Simulation summary

YCu9Ga2 in I41/amd | r²SCAN | ε<sub>2</sub> at 3 eV excluding the intraband (Drude) term: 9.7 | ε<sub>2</sub> at 5 eV excluding the intraband (Drude) term: 6.8
zirconium iridium phosphide (Zr<sub>6</sub>IrP<sub>2</sub>) in P-62m | r²SCAN | ε<sub>2</sub> at 3 eV excluding the intraband (Drude) term: 13 | ε<sub>2</sub> at 5 eV excluding the intraband (Drude) term: 11
La<sub>2</sub>AgIn<sub>8</sub> intermetallic in P4/mmm | r²SCAN | ε<sub>2</sub> at 0.5 eV excluding the intraband (Drude) term: 106 | ε<sub>2</sub> at 0.75 eV excluding the intraband (Drude) term: 55 | ε<sub>2</sub> at 1 eV excluding the intraband (Drude) term: 42 | ε<sub>2</sub> at 1.25 eV excluding the intraband (Drude) term: 38 | ε<sub>2</sub> at 1.5 eV excluding the intraband (Drude) term: 35 | ε<sub>2</sub> at 2 eV excluding the intraband (Drude) term: 22
Mg<sub>8</sub>Rh<sub>2</sub>Ir intermetallic in C2/m | r²SCAN | ε<sub>2</sub> at 3 eV excluding the intraband (Drude) term: 12 | ε<sub>2</sub> at 5 eV excluding the intraband (Drude) term: 4.8
ScMg2Al in Pmmm | r²SCAN | ε<sub>2</sub> at 0.5 eV excluding the intraband (Drude) term: 33 | ε<sub>2</sub> at 0.75 eV excluding the intraband (Drude) term: 37 | ε<sub>2</sub> at 1 eV excluding the intraband (Drude) term: 26 | ε<sub>2</sub> at 1.25 eV excluding the intraband (Drude) term: 24 | ε<sub>2</sub> at 1.5 eV excluding the intraband (Drude) term: 19 | ε<sub>2</sub> at 2 eV excluding the intraband (Drude) term: 19
La2Pd2SiAs in P-6m2 | r²SCAN | ε<sub>2</sub> at 3 eV excluding the intraband (Drude) term: 10 | ε<sub>2</sub> at 5 eV excluding the intraband (Drude) term: 7.9
ScRh<sub>3</sub>Al<sub>2</sub> intermetallic in P-3m1 | r²SCAN | ε<sub>2</sub> at 0.5 eV excluding the intraband (Drude) term: 47 | ε<sub>2</sub> at 0.75 eV excluding the intraband (Drude) term: 38 | ε<sub>2</sub> at 1 eV excluding the intraband (Drude) term: 33 | ε<sub>2</sub> at 1.25 eV excluding the intraband (Drude) term: 33 | ε<sub>2</sub> at 1.5 eV excluding the intraband (Drude) term: 25 | ε<sub>2</sub> at 2 eV excluding the intraband (Drude) term: 19
ordered CuGa<sub>0.5</sub>Al<sub>0.5</sub> in Pmmn | r²SCAN | ε<sub>2</sub> at 3 eV excluding the intraband (Drude) term: 16 | ε<sub>2</sub> at 5 eV excluding the intraband (Drude) term: 7.0
BaIn3Ga in Cmcm | r²SCAN | ε<sub>2</sub> at 0.5 eV excluding the intraband (Drude) term: 52 | ε<sub>2</sub> at 0.75 eV excluding the intraband (Drude) term: 27 | ε<sub>2</sub> at 1 eV excluding the intraband (Drude) term: 25 | ε<sub>2</sub> at 1.25 eV excluding the intraband (Drude) term: 28 | ε<sub>2</sub> at 1.5 eV excluding the intraband (Drude) term: 29 | ε<sub>2</sub> at 2 eV excluding the intraband (Drude) term: 25
HfZr<sub>2</sub>Pd<sub>2</sub> intermetallic in P4/mbm | r²SCAN | ε<sub>2</sub> at 0.5 eV excluding the intraband (Drude) term: 82 | ε<sub>2</sub> at 0.75 eV excluding the intraband (Drude) term: 62 | ε<sub>2</sub> at 1 eV excluding the intraband (Drude) term: 57 | ε<sub>2</sub> at 1.25 eV excluding the intraband (Drude) term: 40 | ε<sub>2</sub> at 1.5 eV excluding the intraband (Drude) term: 31 | ε<sub>2</sub> at 2 eV excluding the intraband (Drude) term: 19
FeCo<sub>2</sub> intermetallic in I4/mmm | r²SCAN | ε<sub>2</sub> at 3 eV excluding the intraband (Drude) term: 15 | ε<sub>2</sub> at 5 eV excluding the intraband (Drude) term: 4.9
TaWNi6 in Pmm2 | r²SCAN | ε<sub>2</sub> at 3 eV excluding the intraband (Drude) term: 29 | ε<sub>2</sub> at 5 eV excluding the intraband (Drude) term: 11
Ca2Pt3AgGe4 in P-4m2 | r²SCAN | ε<sub>2</sub> at 3 eV excluding the intraband (Drude) term: 5.6 | ε<sub>2</sub> at 5 eV excluding the intraband (Drude) term: 7.0
yttrium iridium gallium boride (YIr<sub>2</sub>GaB) in Cmcm | r²SCAN | ε<sub>2</sub> at 3 eV excluding the intraband (Drude) term: 11 | ε<sub>2</sub> at 5 eV excluding the intraband (Drude) term: 7.9
Y2CuAu4Al3 in P-4m2 | r²SCAN | ε<sub>2</sub> at 0.5 eV excluding the intraband (Drude) term: 95 | ε<sub>2</sub> at 0.75 eV excluding the intraband (Drude) term: 48 | ε<sub>2</sub> at 1 eV excluding the intraband (Drude) term: 32 | ε<sub>2</sub> at 1.25 eV excluding the intraband (Drude) term: 22 | ε<sub>2</sub> at 1.5 eV excluding the intraband (Drude) term: 23 | ε<sub>2</sub> at 2 eV excluding the intraband (Drude) term: 8.6
Mg2CuGa6 in C2/m | r²SCAN | ε<sub>2</sub> at 0.5 eV excluding the intraband (Drude) term: 139 | ε<sub>2</sub> at 0.75 eV excluding the intraband (Drude) term: 89 | ε<sub>2</sub> at 1 eV excluding the intraband (Drude) term: 58 | ε<sub>2</sub> at 1.25 eV excluding the intraband (Drude) term: 46 | ε<sub>2</sub> at 1.5 eV excluding the intraband (Drude) term: 44 | ε<sub>2</sub> at 2 eV excluding the intraband (Drude) term: 24
magnesium palladium silicide (Mg<sub>3</sub>Pd<sub>20</sub>Si<sub>6</sub>) in Fm-3m | r²SCAN | ε<sub>2</sub> at 0.5 eV excluding the intraband (Drude) term: 84 | ε<sub>2</sub> at 0.75 eV excluding the intraband (Drude) term: 49 | ε<sub>2</sub> at 1 eV excluding the intraband (Drude) term: 46 | ε<sub>2</sub> at 1.25 eV excluding the intraband (Drude) term: 38 | ε<sub>2</sub> at 1.5 eV excluding the intraband (Drude) term: 25 | ε<sub>2</sub> at 2 eV excluding the intraband (Drude) term: 14
TaIr5Ga4 in P4/mmm | r²SCAN | ε<sub>2</sub> at 0.5 eV excluding the intraband (Drude) term: 40 | ε<sub>2</sub> at 0.75 eV excluding the intraband (Drude) term: 25 | ε<sub>2</sub> at 1 eV excluding the intraband (Drude) term: 20 | ε<sub>2</sub> at 1.25 eV excluding the intraband (Drude) term: 21 | ε<sub>2</sub> at 1.5 eV excluding the intraband (Drude) term: 24 | ε<sub>2</sub> at 2 eV excluding the intraband (Drude) term: 15
yttrium molybdenum germanide (YMoGe) in Pnma | r²SCAN | ε<sub>2</sub> at 0.5 eV excluding the intraband (Drude) term: 29 | ε<sub>2</sub> at 0.75 eV excluding the intraband (Drude) term: 25 | ε<sub>2</sub> at 1 eV excluding the intraband (Drude) term: 29 | ε<sub>2</sub> at 1.25 eV excluding the intraband (Drude) term: 24 | ε<sub>2</sub> at 1.5 eV excluding the intraband (Drude) term: 19 | ε<sub>2</sub> at 2 eV excluding the intraband (Drude) term: 21
HfGa<sub>7</sub> intermetallic in Fm-3m | r²SCAN | ε<sub>2</sub> at 3 eV excluding the intraband (Drude) term: 17 | ε<sub>2</sub> at 5 eV excluding the intraband (Drude) term: 5.2
LaIrC in P42/mmc | r²SCAN | ε<sub>2</sub> at 3 eV excluding the intraband (Drude) term: 9.9 | ε<sub>2</sub> at 5 eV excluding the intraband (Drude) term: 6.0
NiPd3Zn12 in P4/mmm | r²SCAN | ε<sub>2</sub> at 0.5 eV excluding the intraband (Drude) term: 37 | ε<sub>2</sub> at 0.75 eV excluding the intraband (Drude) term: 22 | ε<sub>2</sub> at 1 eV excluding the intraband (Drude) term: 7.2 | ε<sub>2</sub> at 1.25 eV excluding the intraband (Drude) term: 3.8 | ε<sub>2</sub> at 1.5 eV excluding the intraband (Drude) term: 2.8 | ε<sub>2</sub> at 2 eV excluding the intraband (Drude) term: 9.4
CaPd2P2 in P4/mmm | r²SCAN | ε<sub>2</sub> at 3 eV excluding the intraband (Drude) term: 7.0 | ε<sub>2</sub> at 5 eV excluding the intraband (Drude) term: 7.5
cubic PbMn<sub>7</sub>O<sub>12</sub> | r²SCAN+U | ε<sub>2</sub> at 3 eV excluding the intraband (Drude) term: 2.2 | ε<sub>2</sub> at 5 eV excluding the intraband (Drude) term: 7.7
barium palladium platinum antimonide (BaPdPtSb<sub>2</sub>) in I4/mmm | r²SCAN+rVV10 | ε<sub>2</sub> at 0.5 eV excluding the intraband (Drude) term: 36 | ε<sub>2</sub> at 0.75 eV excluding the intraband (Drude) term: 25 | ε<sub>2</sub> at 1 eV excluding the intraband (Drude) term: 20 | ε<sub>2</sub> at 1.25 eV excluding the intraband (Drude) term: 16 | ε<sub>2</sub> at 1.5 eV excluding the intraband (Drude) term: 17 | ε<sub>2</sub> at 2 eV excluding the intraband (Drude) term: 13
Ti<sub>3</sub>FePd<sub>2</sub>Al<sub>3</sub> intermetallic in P-62m | r²SCAN | ε<sub>2</sub> at 3 eV excluding the intraband (Drude) term: 16 | ε<sub>2</sub> at 5 eV excluding the intraband (Drude) term: 11
AgTi3N in Cmcm | r²SCAN | ε<sub>2</sub> at 0.5 eV excluding the intraband (Drude) term: 42 | ε<sub>2</sub> at 0.75 eV excluding the intraband (Drude) term: 44 | ε<sub>2</sub> at 1 eV excluding the intraband (Drude) term: 33 | ε<sub>2</sub> at 1.25 eV excluding the intraband (Drude) term: 26 | ε<sub>2</sub> at 1.5 eV excluding the intraband (Drude) term: 29 | ε<sub>2</sub> at 2 eV excluding the intraband (Drude) term: 19
Pr<sub>4</sub>C<sub>2</sub>Cl<sub>5</sub> in Immm | r²SCAN | ε<sub>2</sub> at 0.5 eV excluding the intraband (Drude) term: 5.8 | ε<sub>2</sub> at 0.75 eV excluding the intraband (Drude) term: 2.4 | ε<sub>2</sub> at 1 eV excluding the intraband (Drude) term: 1.1 | ε<sub>2</sub> at 1.25 eV excluding the intraband (Drude) term: 0.28 | ε<sub>2</sub> at 1.5 eV excluding the intraband (Drude) term: 0.50 | ε<sub>2</sub> at 2 eV excluding the intraband (Drude) term: 4.6
Rh4AgGa5 in P4/mmm | r²SCAN | ε<sub>2</sub> at 3 eV excluding the intraband (Drude) term: 11 | ε<sub>2</sub> at 5 eV excluding the intraband (Drude) term: 6.5
barium indium rhenium oxide (Ba<sub>2</sub>InReO<sub>6</sub>) in Fm-3m | r²SCAN | ε<sub>2</sub> at 3 eV excluding the intraband (Drude) term: 0.18 | ε<sub>2</sub> at 5 eV excluding the intraband (Drude) term: 3.5
LaRuZn<sub>2</sub> intermetallic in Pnma | r²SCAN | ε<sub>2</sub> at 3 eV excluding the intraband (Drude) term: 16 | ε<sub>2</sub> at 5 eV excluding the intraband (Drude) term: 7.4
CaIr<sub>2</sub>SiAs in P4/nmm | r²SCAN | ε<sub>2</sub> at 3 eV excluding the intraband (Drude) term: 10 | ε<sub>2</sub> at 5 eV excluding the intraband (Drude) term: 6.8